DFT results

HSE06+D3 run on BaSb2O4 (No. 166) finished: density = 5.377 g/cm³, mean distance to the nearest neighbour = 2.109 Å, lattice constant a = 3.893 Å, lattice constant c = 31.41 Å, mean distance from the Sb site to its first shell of neighbours = 1.909 Å
r²SCAN run on Ti3Os (No. 71) finished: density = 8.793 g/cm³, mean distance to the nearest neighbour = 2.629 Å, lattice constant a = 3.110 Å, lattice constant b = 4.469 Å, lattice constant c = 9.073 Å, mean distance from the Os site to its 8 nearest neighbours = 2.660 Å